Simulation summary

Formula, Symmetry, System, Functional, Result
Al5NP4, Imm2, "(100) surface, 5.6 Å film", HSE06@PBE, calculated band gap 1.17 eV
Sc2InGaO6, R3, "Ge substituting for In, 1 in 4", MACE-MPA-0 (machine-learned potential), substitution energy 0.40 eV